Simulation summary

1. TaRu2RhAl2 in P4mm: PBEsol frequency of the lowest Γ-point optical mode (negative values denote imaginary frequencies) 98.96 cm-1, phonon-limited basal-plane resistivity at 300 K 29.85 μΩ cm, ρ$_c$ (phonon-limited, 300 K) 62.17 μΩ cm, electron-phonon coupling parameter 0.636, electron MFP at 300 K 10.75 nm
2. CdO in Fm-3m, -1.2% biaxial strain in the (001) plane: r²SCAN frequency of the lowest Γ-point optical mode (negative values denote imaginary frequencies) 226.2 cm-1
3. Cs$_2$NaInH$_6$ in Fm-3m: LDA frequency of the lowest Γ-point optical mode (negative values denote imaginary frequencies) 79.62 cm-1, mean high-frequency relative permittivity 4.368, orientationally averaged refractive index in the long-wavelength limit 2.090, extraordinary minus ordinary refractive index 0.000
4. LiAuP$_2$ in C2/m: PET-MAD-S 1.6 (machine-learned potential) frequency of the lowest Γ-point optical mode (negative values denote imaginary frequencies) 104.3 cm-1
5. KSrIrH$_6$ in F-43m: SevenNet-l3i5 (machine-learned potential) frequency of the lowest Γ-point optical mode (negative values denote imaginary frequencies) 94.07 cm-1
6. In$_3$B$_2$As$_5$ in Imm2: r²SCAN frequency of the lowest Γ-point optical mode (negative values denote imaginary frequencies) 43.61 cm-1
7. SiI4 in I-42m: HSE06+D3 frequency of the lowest Γ-point optical mode (negative values denote imaginary frequencies) 21.57 cm-1
8. Ga$_4$P$_2$AsSb in P3m1, +2% [1-100] uniaxial strain: PBEsol frequency of the lowest Γ-point optical mode (negative values denote imaginary frequencies) 40.54 cm-1
9. cubic WO$_3$, +6.75% [001]/[110] shear strain: CHGNet 0.3.0 (machine-learned potential) frequency of the lowest Γ-point optical mode (negative values denote imaginary frequencies) -172.7 cm-1
10. GeSn$_9$ in R3m, ε$_{biax}$ = -1.5% in the (0001) plane: PBEsol frequency of the lowest Γ-point optical mode (negative values denote imaginary frequencies) 25.30 cm-1
11. VMoAs2 in P-3m1: HSE06 frequency of the lowest Γ-point optical mode (negative values denote imaginary frequencies) 201.2 cm-1
12. TaO in P4/nmm, using the VO cell parameters: r²SCAN frequency of the lowest Γ-point optical mode (negative values denote imaginary frequencies) 168.2 cm-1
13. Ag4Cl3Br in I-42m: MACE-MPA-0 (machine-learned potential) frequency of the lowest Γ-point optical mode (negative values denote imaginary frequencies) 28.67 cm-1
14. HfMoZn$_4$ in F-43m: PBEsol frequency of the lowest Γ-point optical mode (negative values denote imaginary frequencies) 97.77 cm-1, electron-phonon coupling parameter 0.205, electron MFP at 300 K 7.224 nm
15. Sr2Cu2HfSe5 in C2/m: PET-MAD-S 1.6 (machine-learned potential) frequency of the lowest Γ-point optical mode (negative values denote imaginary frequencies) 40.36 cm-1
16. CaLa$_2$TiO$_6$ in R-3: r²SCAN frequency of the lowest Γ-point optical mode (negative values denote imaginary frequencies) 50.25 cm-1